DFT results

crystal, symmetry, case, method, remark, result
orthorhombic Nb5Ge2Sb, #69, "cadmium replacing antimony (CdSb), site fraction 1/4", DFT (r2SCAN), -, electronic DOS in a window of about ±0.4 eV centered on the Fermi energy 0.463 states/eV per atom
rhombohedral IrCo7Si8, #146, "iron replacing cobalt (FeCo) (site 3 of 3), site fraction 1/14", hybrid DFT (HSE06), -, electronic DOS in a window of about ±0.4 eV centered on the Fermi energy 0.254 states/eV per atom
B2 PdCu, Pm-3m, "Si substituting for Cu, 25% Si", DFT (PBEsol), -, electronic DOS in a window of about ±0.4 eV centered on the Fermi energy 0.385 states/eV per atom
tetragonal RuCoNi, #107, "zinc replacing nickel (ZnNi), site fraction 1/9", DFT (PBEsol), -, electronic DOS in a window of about ±0.4 eV centered on the Fermi energy 1.425 states/eV per atom; spin polarization around the Fermi energy -7.80 %; total spin magnetic moment of the cell 9.931 μ_B; highest spin moment of any atom 0.841 μ_B
tetragonal ordered ZrPdCuGa0.5Al0.5, #115, "neutral aluminum antisite on the gallium site (AlGa), 32-atom host supercell, chemical potentials taken from the elemental phases", DFT (r2SCAN), -, energy of formation -0.31 eV
rhombohedral RbAgF2, #166, "(10-10) face, t_film = 7.1 Å", DFT (r2SCAN), doubtful: it includes the strain energy of another functional's geometry, surface energy γ 0.18 J m⁻²
tetragonal ordered ScRu2Ga0.5Al0.25In0.25, #139, -, PET-MAD-S 1.6 (machine-learned potential), -, polycrystalline shear wave velocity 2.742 km/s; θD from the mean sound velocity 369.1 K
rhombohedral LaPdGaAl, #160, "(11-20) face, t_film = 8.5 Å", r²SCAN+SOC, -, E_vac − EF 3.72 eV
Co3Pt4Cu, P4/mmm, "(110) surface, 9.5 Å film", r²SCAN+rVV10, doubtful: it includes the strain energy of another functional's geometry, surface energy γ 2.49 J m⁻²
SrAg2Al2, P4/nmm, -, hybrid DFT (HSE06), -, electronic DOS in a window of about ±0.4 eV centered on the Fermi energy 0.451 states/eV per atom
tetragonal Sc5SbTe4, #87, "neutral tellurium-site vacancy (VTe), 30-atom host supercell, chemical potentials taken from the elemental phases", hybrid DFT (HSE06), doubtful: it includes the strain energy of another functional's geometry, energy of formation 2.49 eV
hexagonal Sr3AuIn3Ge2, #189, "(10-10) face, t_film = 13.0 Å", DFT (PBEsol), -, electronic DOS in a window of about ±0.2 eV centered on the Fermi energy 0.429 states/eV per atom
MgAc2O4, I4/mmm, "(100) surface, 7.9 Å film", SOGGA, doubtful: it includes the strain energy of another functional's geometry, surface energy γ 1.03 J m⁻²
rhombohedral ferric oxide, #167, "tellurium replacing iron (TeFe), site fraction 1/16", PBEsol+U, -, electronic DOS in a window of about ±0.4 eV centered on the Fermi energy 0.264 states/eV per atom; spin polarization around the Fermi energy -99.93 %; total spin magnetic moment of the cell 72 μ_B; highest spin moment of any atom 4.398 μ_B
La6NSe3S2, C2/m, "(010) surface, 12.3 Å film", DFT (r2SCAN), -, E_vac − EF 2.53 eV
Al7P6As, Imm2, "neutral Al-on-P antisite (site 2 of 3), 28-atom cell, from the pure elements", DFT (LDA), doubtful: it includes the strain energy of another functional's geometry, energy of formation 4.20 eV
orthorhombic Pt3Ni7, #25, "(110) face, t_film = 4.2 Å", HISS, "doubtful: the cells may be in different spin or electronic states, so their differences needn't come from the stated change", E_vac − EF 4.76 eV
tetragonal LaPd4In2, #139, -, DFT (PBEsol), without LO-TO splitting, highest phonon wavenumber at q = 0 (without LO–TO splitting) 228 cm⁻¹
orthorhombic La5In3O, #69, "iron replacing indium (FeIn) (9-fold site), site fraction 1/12", r²SCAN+rVV10, -, electronic DOS in a window of about ±0.4 eV centered on the Fermi energy 0.833 states/eV per atom
rhombohedral CuNbO3, #148, -, mBJ, doubtful, effective mass of electrons 3.04 m_0
trigonal LaYCu2Si2, #164, "(11-20) face, t_film = 6.2 Å", r²SCAN+D3(BJ)-ATM, "doubtful: the cells may differ in a second way, such as a distortion that only some of them made, so their differences needn't come from the stated change", E_vac − EF 3.82 eV
Ti2V3Si4, P21/c, "(100) surface, 12.1 Å film", DFT (PBEsol), -, electronic DOS in a window of about ±0.2 eV centered on the Fermi energy 0.570 states/eV per atom
D019 WIr3, -, "aluminum replacing tungsten (AlW), site fraction 1/6", DFT (PBEsol), -, substitution energy -0.78 eV
orthorhombic WMoIrAg, #51, "(100) face, t_film = 8.9 Å", r²SCAN+SOC, -, electronic DOS in a window of about ±0.2 eV centered on the Fermi energy 0.751 states/eV per atom
V5S4, I4/m, "Ni substituting for V (7-fold site), 1 in 15", SOGGA, -, electronic DOS in a window of about ±0.4 eV centered on the Fermi energy 0.578 states/eV per atom
hexagonal WMoRu3Co3, #187, "nickel replacing ruthenium (NiRu), site fraction 1/9", DFT (r2SCAN), -, substitution energy -0.13 eV
Fe7Ni2, -, "film, in (0001) orientation,, ≈7-Å-thick layer, film plane {111} in the underlying cubic frame, outermost Fe exchanged for Ru", DFT (r2SCAN), -, magnetic moment 2.21 μB per atom
Ac2S2Te, P-3m1, "(11-20) surface, 9.7 Å film", HISS, doubtful: it includes the strain energy of another functional's geometry, surface energy γ 0.69 J m⁻²
hexagonal Cu5Al, #189, "(10-10) face, t_film = 15.3 Å", hybrid DFT (HSE06), -, E_vac − EF 4.19 eV
orthorhombic Nb6WIr, #38, -, PET-OMat-S (machine-learned potential), -, bulk modulus K 210 GPa
cubic Pt7Ag, #225, "neutral platinum-site vacancy (VPt) (next to 12 Pt), 32-site supercell", rev-vdW-DF2, -, electronic DOS in a window of about ±0.4 eV centered on the Fermi energy 1.147 states/eV per atom
tetragonal ordered Mg0.5Cd0.5O, #122, "neutral magnesium-site vacancy (VMg), 32-site supercell", PBEsol+SOC, -, total spin magnetic moment of the cell 1.999 μ_B; highest spin moment of any atom 0.376 μ_B; maximum on-site orbital magnetic moment (absolute value) 0.004 μ_B